r2SCAN meta-GGA gives CaAuIn (Pnma) a DOS(E_F) of 0.38 per eV per atom.
r2SCAN meta-GGA predicts that La₂InSn₉ (P4/mmm) has a DOS(E_F) of 0.44 per eV per atom.
r2SCAN meta-GGA gives Y₄Zr₂Sn₃N₃ (C2/c) a DOS(E_F) of 0.30 per eV per atom.
r2SCAN meta-GGA gives MgPt₂Zn₂ (C2/m) a DOS(E_F) of 0.32 per eV per atom.
r2SCAN meta-GGA gives LaMgIn (P-62m) a DOS(E_F) of 0.14 per eV per atom.
r2SCAN meta-GGA predicts that YHfTiIr₂ (I-4m2) has a DOS(E_F) of 0.87 per eV per atom.
r2SCAN meta-GGA gives Ca₂Au₄Zn₃In (P-4m2) a DOS(E_F) of 0.41 per eV per atom.
r2SCAN meta-GGA gives CrFe12Ge3 (Pm-3m) a DOS(E_F) of 0.86 per eV per atom.
r2SCAN meta-GGA gives CaZnSi (P6₃/mmc) a DOS(E_F) of 0.14 per eV per atom.
r2SCAN meta-GGA predicts that La₂CoIr₄As₃ (P-4m2) has a DOS(E_F) of 0.44 per eV per atom.
r2SCAN meta-GGA predicts that La₄Zn (I4/mmm) has a DOS(E_F) of 0.88 per eV per atom.
r2SCAN meta-GGA predicts that BaMg₃Ag (P6₃/mmc) has a DOS(E_F) of 0.80 per eV per atom.
r2SCAN meta-GGA predicts that Ti₂Au₃Zn₃ (R3m) has a DOS(E_F) of 0.30 per eV per atom.
r2SCAN meta-GGA predicts that Co₂PdPt (Cmmm) has a DOS(E_F) of 0.73 per eV per atom.
r2SCAN meta-GGA gives YNi2P2 (P4/nmm) a DOS(E_F) of 0.30 per eV per atom.
r²SCAN+rVV10 gives Ta₄Ni₃Te₁₆ (C2/m) a DOS(E_F) of 0.22 per eV per atom.